r²SCAN gives SrIr6SiAs3 (space group P-6m2) an elastic constant (C44) of 20.7 GPa.
HSE06 + SOC predicts that positive charge carriers (holes) in distrontium titanate (space group P21/c) (remark: The holes are so heavy that they may hop rather than move in bands, which the calculation assumes) has a highest power factor over relaxation time (600 K) of 11 ×10¹⁰ W/(m K² s) and a highest power factor over relaxation time (900 K) of 12 ×10¹⁰ W/(m K² s).
r²SCAN gives TiAlSr2S5 (space group Cmc21) a Curie Weiss temperature of 8.7 K.
revTPSS gives tetradymite-type Sb2Te2Se an energy of formation of -0.19 eV/atom.
r²SCAN gives RbAuS2O8 (space group P-1) (temperature: 300 K) a lattice thermal conductivity within one 100 nm grain (a) of 2.4 W/(m K).
r2SCAN with HSE06 band edges predicts that the Ga_i defect in GaZn2PN4 (space group I-4) has a unpaired electrons (charge -1) of 0.00.
HSE predicts that Sr2CoTiO6 (space group P4/mmm) has a sizes of the largest moments within atomic spheres (Co) of 2.63 μB and a sizes of the largest moments within atomic spheres (O) of 0.11 μB.
HSE06 + SOC predicts that electrons as charge carriers in scrutinyite (plumbic oxide) has a Seebeck coefficient at 600 K (doping 1e+18 per cm³) of -162 μV/K and a Seebeck coefficient at 600 K (doping 1e+19 per cm³) of -123 μV/K.
r2SCAN shifted to the HSE06 gap gives SrN3F (space group P21/m) a Abbe number of 34.
DD-RSH-CAM gives the Se_As defect in IrSbAs (space group P21/c) (remark: further charges may be stable) a transition level above valence band (+1/-1) of 0.67 eV and a transition level below conduction band (+1/-1) of 0.42 eV.
r²SCAN predicts that PdIr2F9 (space group P321) has a field gradient Vzz (Ir) of 15.9 ×10²¹ V/m², a field gradient's asymmetry (Ir) of 0.00, a quadrupole coupling size (Ir) of 314 MHz and a highest NQR line (Ir) of 157 MHz.
r2SCAN with HSE06 band edges predicts that Mg on U's site in Sr2MgUO6 (space group P21/c) has a unpaired electrons (charge 0) of 2.
r²SCAN predicts that IrMn3Ta2 (space group R-3m) has a field gradient Vzz (Ir) of -7.01 ×10²¹ V/m², a field gradient's asymmetry (Ir) of 0.11, a quadrupole coupling size (Ir) of 138 MHz and a highest NQR line (Ir) of 69.3 MHz.
r²SCAN gives LaAg3Au (space group P21/m) a quadrupole coupling size (Au) of 234 MHz and a highest NQR line (Au) of 117 MHz.
r2SCAN + SOC gives CoPdGe2 (space group Pmc21) an orbital moments (spins along b, Co) of 0.042 μB and an orbital moments (spins along a, Co) of 0.034 μB.
r²SCAN predicts that Pt2Ru (space group Immm) has a field gradient Vzz (Ru) of -0.48 ×10²¹ V/m², a field gradient's asymmetry (Ru) of 0.86, a quadrupole coupling size (Ru) of 5.39 MHz, a highest NQR line (Ru) of 1.46 MHz, a field gradient Vzz (Pt) of -1.95 ×10²¹ V/m² and a field gradient's asymmetry (Pt) of 0.03.
r2SCAN+rVV10 with HSE06 band edges predicts that Pnma YAlO3(001) on C2/c Bi2Se3O10(100) (remark: this method missed its lab check) has a valence offset (film less substrate) of 0.23 eV and a conduction offset (film less substrate) of 3.14 eV.
r2SCAN with HSE06 band edges gives Mn on Nd's site in NdBi2O4Br (space group P4/mmm) (in the growth that favours it most) (remark: further charges may be stable) a formation energy with Fermi level in mid gap of 1.23 eV.
r2SCAN + SOC gives CoPd (space group Cmmm) a magnetic anisotropy constant of 0.26 MJ/m³, a magnetic anisotropy energy of 0.043 meV per magnetic atom, a magnetic anisotropy field of 0.60 T, a magnetic hardness parameter of 0.53 and a bound on the energy product of 230 kJ/m³.
r2SCAN shifted to the HSE06 gap gives PtPdAgO4 (space group Imma) a direct absorption at 589 nm of 9.2 per μm.
r2SCAN + SOC predicts that RuPt6Zn (space group P4/mmm) has a magnetic anisotropy constant of -4.10 MJ/m³ and a magnetic anisotropy energy of -3.1 meV per magnetic atom.
r2SCAN+rVV10 gives hexagonal Tb (0001) on a trigonal BiPO4 (10-10) substrate (remark: this method failed a lab check: work of separation) a work of separation of 3.10 J/m².
DD-RSH-CAM predicts that O vacancy in AgZnPO4 (space group P21/c) (site 4e at 0.35 0.67 0.12) (remark: further charges may be stable) has a transition level above valence band (+2/0) of 3.41 eV and a transition level below conduction band (+2/0) of 2.60 eV.
G₀W₀@r2SCAN, plus r2SCAN's shift by spin-orbit coupling gives Cu2SrO2 (space group I41/amd) (structure from r2SCAN relaxation) a theoretical least direct gap of 3.22 eV. Experimentally, it has a band gap of 3.3 eV (298 K).
r2SCAN + SOC predicts that GdRbSe2 (space group R-3m) has a magnetic anisotropy constant of 0.14 MJ/m³ and a magnetic anisotropy energy of 0.11 meV per magnetic atom.
r2SCAN+rVV10 with HSE06 band edges predicts that tetragonal MgGeP2 (101)/tetragonal MgGeAs2 (101), lattice match 2 (remark: this method missed its lab check) has a valence offset (film less substrate) of -0.59 eV and a conduction offset (film less substrate) of -0.02 eV.
r2SCAN+rVV10 with HSE06 band edges predicts that rhombohedral TlBiS2 (01-12)/tetragonal Pb2ZrTiO6 (110) [perovskite (100)] (remark: this method missed its lab check) has a conduction offset (film less substrate) of -1.49 eV.
r2SCAN+rVV10 gives Pt (111) deposited on NiGe (111) (remark: this method failed its lab check) a contact angle of 53 degrees.
HSE06 + SOC predicts that AsSeI (space group P21/c) has a undoped conductivity over relaxation time (900 K) of 4.4e-05 ×10¹⁸ per Ω m s.
r²SCAN predicts that Al6AuGd2Si4 (space group R-3m) has a quadrupole coupling size (Au) of 103 MHz and a highest NQR line (Au) of 51.3 MHz.
r2SCAN+U gives LaCuFeO6 (space group P1) a rms displacement at 298 K (Fe, a) of 0.091 Å, a rms displacement at 298 K (Fe, b) of 0.084 Å, a rms displacement at 298 K (Fe, c) of 0.085 Å, a rms displacement at 298 K (O, a) of 0.135 Å, a rms displacement at 298 K (O, b) of 0.115 Å and a rms displacement at 298 K (O, c) of 0.111 Å.
r2SCAN + SOC predicts that electrons as charge carriers in MoW2Se4S2 (space group P3m1) (remark: The undoped crystal's own electrons and holes change the coefficient by 10 μV/K or more up to 10¹⁸ per cm³ at 600 K and up to 10¹⁹ at 900 K, and the second set's often at heavier doping and lower temperature too. Those values hang on the gap, and on giving electrons and holes the same relaxation time. r2SCAN usually makes a gap too narrow. HSE06 gives these bands a gap of 0.84 eV) has a highest power factor over relaxation time (300 K) of 5.6 ×10¹⁰ W/(m K² s), a highest power factor over relaxation time (600 K) of 15 ×10¹⁰ W/(m K² s) and a highest power factor over relaxation time (900 K) of 25 ×10¹⁰ W/(m K² s).